With r2SCAN meta-GGA, we obtain for PdAuAl (space group P-62m) (remark: metallic, and in good metals electrons carry most of the heat) a bulk over shear modulus of 3.49, a longitudinal sound speed of 4.26 km/s, a transverse sound speed of 1.94 km/s, a mean sound speed of 2.19 km/s, a Debye temperature of 262 K and a minimum lattice thermal conductivity of 0.73 W/(m K).
With r2SCAN meta-GGA, we obtain for SrAgGa2Si (space group Imm2) (remark: metallic, and in good metals electrons carry most of the heat) a bulk over shear modulus of 1.67, a longitudinal sound speed of 4.50 km/s, a transverse sound speed of 2.60 km/s, a mean sound speed of 2.89 km/s, a Debye temperature of 314 K and a minimum lattice thermal conductivity of 0.72 W/(m K).
Calculations on Ni3Ir8 (space group C2/m) with r2SCAN meta-GGA (remark: metallic, and in good metals electrons carry most of the heat) yield a bulk over shear modulus of 1.91, a longitudinal sound speed of 5.34 km/s, a transverse sound speed of 2.96 km/s, a mean sound speed of 3.30 km/s, a Debye temperature of 415 K and a minimum lattice thermal conductivity of 1.1 W/(m K).
With r2SCAN+U, we obtain for La3CoO6 (space group Cmc21) a bulk over shear modulus of 2.63, a longitudinal sound speed of 5.41 km/s, a transverse sound speed of 2.72 km/s, a mean sound speed of 3.05 km/s, a Debye temperature of 362 K and a minimum lattice thermal conductivity of 0.96 W/(m K).
Calculations on Sr4Nb2O9 (space group P-1) with r2SCAN meta-GGA yield a bulk over shear modulus of 2.21, a longitudinal sound speed of 6.00 km/s, a transverse sound speed of 3.19 km/s, a mean sound speed of 3.56 km/s, a Debye temperature of 435 K and a minimum lattice thermal conductivity of 1.2 W/(m K).
Calculations on ErSeI (space group Pmmn) with r2SCAN+rVV10 yield a bulk over shear modulus of 1.34, a longitudinal sound speed of 2.70 km/s, a transverse sound speed of 1.65 km/s, a mean sound speed of 1.82 km/s, a Debye temperature of 167 K and a minimum lattice thermal conductivity of 0.32 W/(m K).
Calculations on Sc5VN6 (space group C2/m) with r2SCAN meta-GGA yield a bulk over shear modulus of 1.38, a longitudinal sound speed of 9.57 km/s, a transverse sound speed of 5.81 km/s, a mean sound speed of 6.42 km/s, a Debye temperature of 862 K and a minimum lattice thermal conductivity of 2.4 W/(m K).
Calculations on Cu2AuZn3 (space group Cmmm) with r2SCAN meta-GGA (remark: metallic, and in good metals electrons carry most of the heat) yield a bulk over shear modulus of 3.71, a longitudinal sound speed of 4.15 km/s, a transverse sound speed of 1.85 km/s, a mean sound speed of 2.08 km/s, a Debye temperature of 260 K and a minimum lattice thermal conductivity of 0.77 W/(m K).